Simulation summary

SrAu3 [R-3m] was studied in GGA-PBEsol, where its Debye temperature from elastic constants equals 156.6 K.